[HSE] Ra2Mg2SbPH2 (Pm, no. 6): mean electron effective mass = 0.32 electron masses
[DFT-LDA] Pb3Sn2SeTe4 (Imm2, no. 44) (remark: doubtful: the gap is so narrow that the bands may be inverted): mean electron effective mass = 0.12 electron masses
[rev-vdW-DF2] CdAlCl4 (P-1), sheet, 2 layers: mean electron effective mass = 0.92 electron masses
[rev-vdW-DF2] CdSbSe2I (C2/m, no. 12): mean electron effective mass = 0.26 electron masses
[DFT-LDA] Ga2TeS (C2/m, no. 12), two-dimensional (2D) nanosheet, 2-layer-thick film (remark: doubtful: the result may have an error that comes from the set-up or the analysis): mean electron effective mass = 0.20 electron masses
[HSE] Rb2NbO3F (I4mm, no. 107) (remark: doubtful): mean electron effective mass = 0.45 electron masses
[r²SCAN] CuCd2GaTeS3 (Cm, no. 8): mean electron effective mass = 0.12 electron masses
[rVV10] LaFI2 (P63/mmc, no. 194): mean electron effective mass = 1.24 electron masses
[sX-LDA] CdZnSiGeAs4 (I-4, no. 82): mean electron effective mass = 0.08 electron masses
[GGA-PBEsol] Cd2SnSe3S (Cm): mean electron effective mass = 0.14 electron masses
[GGA-PBEsol] Na10AsPO8Te2 (P-4m2, no. 115): mean electron effective mass = 0.34 electron masses
[GGA-PBEsol] Sb4In2Se7SCl2 (P1, no. 1): mean electron effective mass = 0.20 electron masses
[r²SCAN] Mg6TeSe5 (C2/m, no. 12) (remark: doubtful): mean electron effective mass = 0.29 electron masses
[DFT-LDA] NaZn2AlSeS3 (Cm): mean electron effective mass = 0.20 electron masses
[SOGGA] PbZnSeTe (P3m1, no. 156), two-dimensional (2D) nanosheet, 3-layer-thick film: mean electron effective mass = 0.19 electron masses
[GGA-PBEsol] Cs2CdNiF6 (Fm-3m) (remark: not the ground state): mean electron effective mass = 1.34 electron masses